With r²SCAN, we obtain for Am1 Fr1 O2 [P63/mmc] a magnetic moment on the americium atom of 5.50 μB and a magnetic moment on the oxygen atom of -0.06 μB.
Calculations on In1 Pd1 Pt1 [P21/m] with r²SCAN yield a real part of the dielectric function at 633 nm of -6.3 and an imaginary permittivity ε″ at 633 nm of 14.
Calculations on C8H7BF4O2Si [P-1] with r²SCAN+rVV10 yield an E_f of -0.75 eV atom⁻¹.
Calculations on In6GaSn [P-1] with r²SCAN yield a stiffness matrix element C24 of 0.3 GPa, a stiffness matrix element C25 of -15.2 GPa, a stiffness matrix element C26 of 0.2 GPa, a stiffness matrix element C34 of -0.6 GPa, a stiffness matrix element C35 of 9.0 GPa and a stiffness matrix element C36 of 1.3 GPa.